DFT results

| formula | symmetry | functional | remark | result |
|---|---|---|---|---|
| Ag2ZrBr6 | R-3 | r²SCAN+rVV10 | - | formation energy -1.07 eV per atom |
| orthorhombic SrAlB3O7 | Cmme, no. 67 | r²SCAN | - | elastic constant (C44) 140 GPa; elastic constant (C55) 107 GPa; elastic constant (C66) 127 GPa |
| hexagonal Cs6K3AlSb4 | P6_3/mmc, no. 194 | r²SCAN+rVV10 | - | energy above hull 0.0 meV/atom; cohesive energy 2.23 eV/atom; density 3.99 g/cm³; formation energy with spin-orbit coupling -0.638 eV/atom |
| trigonal Ba2SrAs2 | P-3m1, no. 164 | HSE | - | calculated least direct gap 1.21 eV; calculated band gap with spin-orbit coupling 0.90 eV |
| BiNiPaO6 | P312 | r²SCAN+U | - | magnetic moment 0.00 μB per atom |
| tetragonal Y2MgPt4Si3 | P-4m2, no. 115 | r²SCAN | - | reflectance (450 nm) 40 %; reflectance (550 nm) 44 %; reflectance (633 nm) 51 %; reflectance (650 nm) 53 % |
| monoclinic Pr4B4O11F2 | C2/c, no. 15 | r²SCAN | 4f levels left out | calculated least direct gap 5.74 eV |
| tetragonal Fe2PtGe | P4/mmm, no. 123 | r²SCAN | - | nearest neighbours (Fe–Fe) 2.61 Å; nearest neighbours (Pt–Ge) 2.61 Å |
| tetragonal Ag3SnTe4 | I-42m, no. 121 | r²SCAN+rVV10 | - | electrons per atom (filled shells, Ag 4d) 9.8; band centre from the Fermi level (filled shells, Ag 4d) -4.04 eV; electrons per atom (filled shells, Sn 5s) 1.4; band centre from the Fermi level (filled shells, Sn 5s) -7.96 eV; electrons per atom (filled shells, Sn 5p) 2.2; electrons per atom (filled shells, Te 5s) 1.8 |
| hexagonal ZnTi3N2 | P6_3/mmc, no. 194 | r²SCAN | - | quadrupole coupling size (N) 0.166 MHz; highest NQR line (N) 0.125 MHz |
| rhombohedral Tl3PbIn3I8 | R-3m, no. 166 | r²SCAN+rVV10 | - | energy above hull 51 meV/atom; cohesive energy 2.58 eV/atom; density 5.53 g/cm³; formation energy with spin-orbit coupling -0.541 eV/atom |
| monoclinic C10H12S3 | C2/m, no. 12 | HSE | - | calculated band gap 2.70 eV |
| orthorhombic Ni5AlB2 | Immm, no. 71 | r²SCAN | - | interband ε2 (0.5 eV) 88; interband ε2 (0.75 eV) 51; interband ε2 (1 eV) 39; interband ε2 (1.25 eV) 30; interband ε2 (1.5 eV) 27; interband ε2 (2 eV) 15 |
| orthorhombic Mo5SiP2 | Immm, no. 71 | r²SCAN | - | interband ε2 (3 eV) 24; interband ε2 (5 eV) 12 |
| monoclinic ordered Ba0.75Ca0.25Te | P2/c, no. 13 | r²SCAN+rVV10 | - | field gradient Vzz (Ca) -0.23 ×10²¹ V/m²; field gradient's asymmetry (Ca) 0.16; quadrupole coupling size (Ca) 0.231 MHz; highest NQR line (Ca) 0.049 MHz |
| tetragonal ScPt5Si | P4/mmm, no. 123 | r²SCAN | - | volume 15.7 Å³ per atom |